Q: What does DFT (r2SCAN) give for MgAu₄ [I4/m]?
A: The second-order elastic constant C11 is 170 GPa, the second-order elastic constant C12 is 109 GPa, the second-order elastic constant C13 is 117 GPa, the second-order elastic constant C33 is 163 GPa, the second-order elastic constant C44 is 41.5 GPa and the second-order elastic constant C66 is 29.5 GPa.

Q: What does r2SCAN+rVV10 give for La₆PSe₃S₂ [C2/m]?
A: The average Bader volume per La atom is 23.0 Å^3, the average Bader volume per P atom is 31.2 Å^3, the average Bader volume per Se atom is 32.9 Å^3 and the average Bader volume per S atom is 28.4 Å^3.

Q: What does DFT (r2SCAN) give for Rb₂Na(O₂)₄ [C2/m]?
A: The g(E_F) is 0.32 per eV per atom.

Task: estimate the DFT (r2SCAN) result for YbAu₂Si₂ [I4/mmm].
Answer: average interband contribution to Im(ε) in the 800–2500 nm range 34

Q: What does DFT (r2SCAN) give for Y2CoPt3Ga4 [P-4m2]?
A: The ρλ along the worst axis is 24.8 ×10⁻¹⁶ Ω m².

Q: What does DFT (r2SCAN) give for Sr₂Mg₅Au₃ [Cmc2₁]?
A: The cell volume per atom is 24.1 Å^3/atom.

Task: estimate the DFT (r2SCAN) result for LaIr₄Zn₈ [I4/mmm].
Answer: second-order elastic constant C11 259 GPa, second-order elastic constant C12 54.9 GPa, second-order elastic constant C13 97.4 GPa, second-order elastic constant C33 276 GPa, second-order elastic constant C44 66.4 GPa and second-order elastic constant C66 19.7 GPa

Task: estimate the r2SCAN+SOC result for ferroelectric RbH₂AsO₄.
Answer: hole-band spin splitting 0.00 meV and energy separation of the spin-split conduction bands 0.00 meV

Task: estimate the DFT (r2SCAN) result for Hf4MoIr3 [I4/mmm].
Answer: g(E_F) 0.34 per eV per atom

Task: estimate the DFT (r2SCAN) result for LaRh₃Ga₂ [P6/mmm].
Answer: n(Ga 4s) per atom summed over filled states 1.1, centroid of the occupied Ga 4s PDOS (E_F = 0) -7.02 eV, n(Ga 4p) per atom summed over filled states 2.0 and centroid of the occupied Ga 4p PDOS (E_F = 0) -3.23 eV

Task: estimate the DFT (r2SCAN) result for Na₃Pr(BO₃)₂ [P2₁/c].
Answer: ratio of bulk to shear moduli (K/G) 2.27, compressional wave velocity 5.37 km s⁻¹, shear sound velocity 2.83 km s⁻¹, Debye sound velocity v_D 3.16 km s⁻¹, Debye temperature 406 K and amorphous limit of the lattice thermal conductivity 1.1 W/(m K)

Task: estimate the DFT (r2SCAN) result for LaPdGa [Pnma].
Answer: plasma frequency ω_p 2.69 eV, square root of the mean-square Fermi velocity 3.61 ×10⁵ m/s, ρ_0 × λ 28.0 ×10⁻¹⁶ Ω m², minimum unscreened plasma frequency 2.43 eV, max. plasma freq. 2.93 eV and resistivity scaling figure of merit ρλ for the best axis 25.4 ×10⁻¹⁶ Ω m²

Task: estimate the DFT (r2SCAN) result for ScInO3 [Pnma].
Answer: main component V_zz of the EFG tensor at Sc -6.11 ×10²¹ V/m², η_Q(Sc) 0.59, magnitude of C_Q(Sc) 32.5 MHz, max. NQR freq. (Sc) 6.70 MHz, main component V_zz of the EFG tensor at In 12.8 ×10²¹ V/m² and η_Q(In) 0.36

Q: What does r2SCAN+rVV10 give for Yb2Se3 [Fddd]?
A: The interband ε_2 at 3 eV is 2.6 and the interband ε_2 at 5 eV is 4.1.

Q: What does DFT (r2SCAN) give for La2Rh4Ga3Sn [P-4m2]?
A: The PDOS(E_F) of lanthanum 5d orbitals per eV per atom of La is 0.58, the PDOS(E_F) of lanthanum 4f orbitals per eV per atom of La is 0.089, the PDOS(E_F) of rhodium 4d orbitals per eV per atom of Rh is 0.42, the PDOS(E_F) of gallium 4s orbitals per eV per atom of Ga is 0.045, the PDOS(E_F) of gallium 4p orbitals per eV per atom of Ga is 0.34 and the PDOS(E_F) of tin 5s orbitals per eV per atom of Sn is 0.042.

Q: What does r2SCAN+rVV10 shifted to the HSE06 gap give for Cu3CdCl8 [C2/m]?
A: The refractive index n (λ → ∞) is 1.96, the optical permittivity ε_opt is 3.85, the n at 589 nm is 2.07, the long-wavelength birefringence is 0.291, the birefringence (λ = 589 nm) is 0.358 and the direct absorption edge (α = 1 μm⁻¹) is 2.55 eV.

Q: What does DFT (r2SCAN) give for YCoRu₂Ga₄ [R-3m] (remark: metallic, and in good metals electrons carry most of the heat)?
A: The ratio of bulk to shear moduli (K/G) is 2.14, the compressional wave velocity is 4.94 km s⁻¹, the shear sound velocity is 2.65 km s⁻¹, the Debye sound velocity v_D is 2.96 km s⁻¹, the Debye temperature is 351 K and the amorphous limit of the lattice thermal conductivity is 0.91 W/(m K).

Task: estimate the DFT (r2SCAN) result for Ca2Pt2In [C2/c].
Answer: plasma frequency ω_p 2.77 eV, square root of the mean-square Fermi velocity 4.56 ×10⁵ m/s, ρ_0 × λ 33.0 ×10⁻¹⁶ Ω m², minimum unscreened plasma frequency 2.38 eV, max. plasma freq. 3.35 eV and resistivity scaling figure of merit ρλ for the best axis 26.9 ×10⁻¹⁶ Ω m²

Task: estimate the r2SCAN+rVV10 result for CoGa2Se4 [P-3m1] (remark: metallic, and in good metals electrons carry most of the heat).
Answer: ratio of bulk to shear moduli (K/G) 1.92, compressional wave velocity 3.57 km s⁻¹, shear sound velocity 1.98 km s⁻¹, Debye sound velocity v_D 2.21 km s⁻¹, Debye temperature 234 K and amorphous limit of the lattice thermal conductivity 0.53 W/(m K)

Task: estimate the DFT (r2SCAN) result for Y₃RhPt₂InGe₂ [Amm2].
Answer: average Bader volume per Y atom 14.6 Å^3, average Bader volume per Rh atom 20.5 Å^3, average Bader volume per Pt atom 26.9 Å^3, average Bader volume per In atom 21.4 Å^3 and average Bader volume per Ge atom 20.0 Å^3

Q: What does r2SCAN+U give for Mn₂(PO₄)F [C2/c]?
A: The shear elastic modulus is 43.9 GPa, the E-modulus is 116 GPa, the Poisson's coefficient ν is 0.33, the density ρ is 3.87 g/cc, the inverse volume compressibility is 111 GPa and the A^U is 0.24.

Task: estimate the r2SCAN+U result for EuV(PO₄)₂ [C2/m].
Answer: ρλ along the worst axis 187 ×10⁻¹⁶ Ω m² and degree of spin polarization of the current 100 %

Q: What does r2SCAN+U give for VSb(PO₄)₂ [P2₁/m]?
A: The effective mass of electrons is 5.10 m₀.

Q: What does DFT (r2SCAN) give for HfZrPd [P4/mmm]?
A: The magnitude of C_Q(Zr) is 12.3 MHz and the max. NQR freq. (Zr) is 3.68 MHz.